First-principles data

## Sb10Se3 in R-3m
PBE+D3(BJ) results
density ρ: 6.552 g cm⁻³
mean nearest-neighbour (NN) spacing: 2.898 Å
a: 4.234 Å
unit-cell parameter c: 71.23 Å
first-shell ⟨d⟩ at the Se site: 2.921 Å